At the r2SCAN meta-GGA level, Sr2Ni2Ru2Si3Ge (space group C2) (-0.75% biaxial strain in the (001) plane) shows a longest Ru bond length in the first coordination shell of 2.414 Å and an out-of-plane strain ε⊥ for the (001) orientation of 0.322 %.
At the r2SCAN meta-GGA level, Cu1 Ru1 Y1 (space group Imma) (biaxial ε∥ = +1%, (001) plane) shows a longest Ru bond length in the first coordination shell of 2.651 Å and an out-of-plane strain ε⊥ for the (001) orientation of -1.215 %.